{"compound": "Na2UO3", "space_group": "C2/m", "method": "HISS", "largest on-site spin moment [μ_B]": 1.629}
{"compound": "Cu3Nb2O8", "space_group": "P-1, #2", "system": "vanadium at the Nb position, 1 in 4", "method": "DFT (PBEsol)", "remark": "not the ground state", "largest on-site spin moment [μ_B]": 0.538}
{"compound": "KMnSbI6", "space_group": "P312, #149", "system": "(11-20) facet, 11.3 Å film", "method": "HISS", "remark": "doubtful: the result may have an error that comes from the set-up or the analysis", "largest on-site spin moment [μ_B]": 4.706}
{"compound": "CoPt2Ni3", "space_group": "P-3m1, #164", "method": "HSE12s", "remark": "doubtful: the run may have ended in a false, metastable or unconverged electronic or spin state", "largest on-site spin moment [μ_B]": 2.273}
{"compound": "ordered Ga0.25Al0.75As", "space_group": "P3m1, #156", "system": "Ga(As) (q = 0) defect (site 4 of 4), 32-atom cell", "method": "DFT (PBEsol)", "largest on-site spin moment [μ_B]": 0.015}
{"compound": "HfVO4", "space_group": "P21/c, #14", "system": "(0 0 1) facet, 14.6 Å film", "method": "r2SCAN meta-GGA", "largest on-site spin moment [μ_B]": 1.538}
{"compound": "Ca3Mn6SI17", "space_group": "Cm", "method": "r²SCAN+rVV10", "largest on-site spin moment [μ_B]": 4.635}
{"compound": "Fe6Co2PdNi3", "space_group": "P2/m, #10", "method": "DFT (PBEsol)", "largest on-site spin moment [μ_B]": 2.644}